DFT results

ωB97M-V/SMD//B3LYP-D4 predicts that the second transition state in the aqueous oxidation of the Si-C bond of Si(OH)F2-CH2SiH3 (a cluster model of SiC or SiCO) by H2SO5 (3 further explicit waters, etchant at 1 mol/L, its parts already together, multistep oxidation; at this point: C-O forms, Si-C breaks, O-O breaks and H transfer) (remark: probably too high, as this functional overestimates saddles with a long O-O bond) has a Si-C Wiberg bond order (bond to the leaving group) of 0.56, an IAO partial charge of the central Si of 1.94 e and a net atomic charge of the leaving C from IAO population analysis of -1.02 e. ωB97M-V/SMD//B3LYP-D4 gives the first transition state in the aqueous cleavage of the Si-C bond of Si(OH)3-CH3 (a cluster model of a low-k organosilicate) by acid hydrolysis with H3O⁺ (6 further explicit waters, etchant at 1 mol/L, dissociative path; at this point: Si-C breaks and H transfer) a Si-C Wiberg bond order (bond to the leaving group) of 0.43, an IAO partial charge of the central Si of 1.93 e and a net atomic charge of the leaving C from IAO population analysis of -0.92 e.